Simulation summary

When the reaction Rh(C2H4)2(acac)* → Rh(C2H4)2* + acac* on Rh(111) precovered with 11.4 Al per nm² (1.57 nm² cell, acac: acetylacetonate) is calculated with RPBE//rev-vdW-DF2 (remark: the surface itself rearranges; it may split as it lands; the layer has a lower arrangement that the search missed; the search may have missed a lower arrangement of the layer), the activation energy from the adsorbed reactant is 0.41 eV. We ran RPBE//rev-vdW-DF2 on the reaction Ru(acac)2(CO)2* → Ru(acac)2(CO)* + CO* on Ru(0001) precovered with 3.8 NH per nm² (1.59 nm² cell, acac: acetylacetonate) (remark: the reactant is unbound in this method, so this means little) and found that its activation energy from the adsorbed reactant is 0.12 eV. We ran RPBE//rev-vdW-DF2 on the reaction (Cp)* → CHCHCHCHCH* on Co/Si-terminated CoSi2(110) and found that its activation energy from the adsorbed reactant is 0.84 eV. When Ir(CH$_{2}$CHCH$_{2}$)(CO)$_{3}$* → Ir(CH$_{2}$CHCH)(CO)$_{3}$* + H* on Ir(211) precovered with 7.7 CO/nm² (slab cell with a surface area of 1.82 nm²) is calculated with optB88-vdW//rev-vdW-DF2 (remark: the same calculation in rev-vdW-DF2 missed its lab check on clean surfaces' barriers; an adsorbed state may be short-lived; it may split as it lands; only an estimate, as no saddle converged), the activation energy from the adsorbed reactant is 1.06 eV. We ran r2SCAN+rVV10//rev-vdW-DF2 on the reaction H2* → 2 H* on Mo(321) precovered with 10.8 O per nm² (1.11 nm² cell) (remark: the same calculation in rev-vdW-DF2 missed its lab check on clean surfaces' barriers) and found that its activation energy from the adsorbed reactant is 0.17 eV. We ran optB88-vdW//rev-vdW-DF2 on the reaction HfCp2Cl* → HfCp2* + Cl* on Hf/N-terminated HfN(100) (remark: the same calculation in rev-vdW-DF2 missed its lab check) and found that its activation energy from the adsorbed reactant is 0.49 eV. When cleavage of CH$_{2}$NH* into CH$_{2}$N* + H* on a D0₂₃ ZrAl$_{3}$(110) slab terminated by Al is calculated with rev-vdW-DF2 (remark: this method missed its lab check), the activation energy from the adsorbed reactant is 1.07 eV and the energy of the activated complex relative to the reactant in the gas phase is -0.73 eV. We ran optB88-vdW//rev-vdW-DF2 on the transfer of one hydrogen atom from Si$_{3}$H$_{8}$* to the surface, leaving SiH$_{3}$SiH$_{2}$SiH$_{2}$*, on NiSi(111) (Ni/Si-terminated, 2.6 preadsorbed PF$_{3}$/nm²) (slab cell with a surface area of 1.16 nm²) (remark: the same calculation in rev-vdW-DF2 missed its lab check on clean surfaces' barriers; an adsorbed state may be short-lived) and found that its activation energy from the adsorbed reactant is 0.36 eV. When the reaction Al(N(CH3)2)3* → Al(N(CH3)2)2* + N(CH3)2* on Al/Ni-terminated NiAl(110) precovered with 1.2 iPr-amd per nm² (1.64 nm² cell, iPr-amd: N,N'-diisopropylacetamidinate) is calculated with optB88-vdW//rev-vdW-DF2 (remark: the same calculation in rev-vdW-DF2 missed its lab check on clean surfaces' barriers), the activation energy from the adsorbed reactant is 0.83 eV and the change in transition-state energy from the clean surface, with both energies relative to the gas is 0.92 eV.